Computed values

Formula, Space group, System, Functional, Remark, Result
Br, I4/mmm, -, DFT-LDA, -, electronic DOS in a window of about ±0.2 eV centered on the Fermi energy 0.391 states/eV per atom; Fermi velocity averaged over the Fermi surface 13.70 10⁵ m/s
Nb7Ge, Pm-3, -, GGA-PBEsol, -, electronic DOS in a window of about ±0.2 eV centered on the Fermi energy 0.877 states/eV per atom; G_VRH 71.23 GPa; VRH-averaged elastic modulus E 189.3 GPa; C11 283.3 GPa; C12 134.6 GPa; C44 69.22 GPa
PdMn2Ta3, P4/mmm, -, MACE-MPA-0 (machine-learned potential), -, V/N 15.2 Å3/atom
KCsSF6, P312, lattice fixed to that of CsKSeF6, r²SCAN, -, photon energy at which the absorption coefficient reaches 10 μm⁻¹ 4.343 eV; optical reflectivity at a wavelength of 589 nm 5.265 %; real refractive index (589 nm) 1.596; extinction coefficient at 589 nm 0.000; real refractive index (193 nm) 1.503; extinction coefficient at 193 nm 0.004
Pt2Co4TaTi, Pmm2, -, DFT-LDA, -, electronic DOS in a window of about ±0.2 eV centered on the Fermi energy 0.942 states/eV per atom; largest atomic spin magnetic moment 0.000 μB
Cu3AsS2Se2, Fmm2, -, DFT-LDA, -, electronic DOS in a window of about ±0.2 eV centered on the Fermi energy 0.263 states/eV per atom
rock-salt YSe, -, "ε_[001] = -1.6%, uniaxial", HSE, -, "electronic DOS in a window of about ±0.2 eV centered on the Fermi energy 0.437 states/eV per atom; Fermi velocity averaged over the Fermi surface 9.502 10⁵ m/s; energy difference ΔE with respect to the unstrained lattice 3.840 meV atom⁻¹; uniaxial stress (+ tensile, − compressive) -3.488 GPa"
C16H12S2, P21, -, HSE06+D3, -, calculated lowest direct band-gap energy E_dir 3.558 eV
AlScZnSe2Te2, C2, -, GW (G0W0@HSE06), -, calculated electronic band gap 2.17 eV
Pt2Pu, Fd-3m, -, HSE, -, magnetization M 1.74 Bohr magnetons per atom
In2AgNi2Co3, R3m, -, BEEF-vdW, -, V/N 14.5 Å3/atom
Sn2Al2BaO8, P-3, -, evGW0@PBEsol, -, calculated lowest direct band-gap energy E_dir 5.509 eV
Sc6Mg2N, Fm-3m, -, GGA-PBEsol, -, softest optical mode frequency at q = 0 (negative if unstable) 62.08 1/cm
Ru3Rh2Co2, C2/m, -, GGA-PBEsol, -, V/N 12.6 Å3/atom
Cs2Rb2KCuSb2, R-3m, -1% biaxial strain in the (10-10) plane, HSE, -, cell parameter a 6.342 Å; unit-cell parameter c 28.69 Å; ρ_calc 3.938 g/cm3; mean nearest-neighbour (NN) spacing 3.270 Å; shortest bond length from K to its first coordination sphere 3.898 Å; d_max from K to its first coordination shell 4.364 Å
MnBeS2, I-42d, under 1.5 GPa, r²SCAN, -, cell parameter a 5.263 Å; unit-cell parameter c 9.956 Å; ρ_calc 3.084 g/cm3; mean nearest-neighbour (NN) spacing 2.179 Å; shortest bond length from S to its first coordination sphere 2.112 Å; d_max from S to its first coordination shell 2.381 Å
SmOBr, R-3m, -, SevenNet-l3i5 (machine-learned potential), -, bulk elastic modulus 22 GPa
GaMn6ZrSi5, P-6m2, -, PBEsol+DMFT, -, largest long-lived d-shell local moment in the paramagnetic state 1.466 μB; maximum instantaneous local moment of a d shell 2.364 μB; mass enhancement factor 3.259
Ta2Mn, I4/mmm, -, PBEsol+DMFT, -, largest long-lived d-shell local moment in the paramagnetic state 0.098 μB; maximum instantaneous local moment of a d shell 1.788 μB; mass enhancement factor 1.126
B2 AlPd, -, "+1.6% biaxial strain parallel to (001), zero out-of-plane strain", DFT-LDA, -, electronic DOS in a window of about ±0.2 eV centered on the Fermi energy 0.317 states/eV per atom; Fermi velocity averaged over the Fermi surface 10.47 10⁵ m/s; energy difference ΔE with respect to the unstrained lattice 7.685 meV atom⁻¹; mean in-plane stress σ_∥ (positive = tensile) 5.504 GPa
Mn2V3AlS8, R-3m, -, PET-OMat-S (machine-learned potential), without LO-TO splitting, highest-frequency Γ mode without LO–TO splitting 360 1/cm
Ga2Al4AsP5, P3m1, -, r²SCAN, -, conduction-band effective mass 0.34 mₑ
ZrPdGe, P-6m2, -, r²SCAN, -, bulk elastic modulus 153 GPa
FeAu5Ag2, I4/mmm, -, GGA-PBEsol, -, formation energy 0.04 eV per atom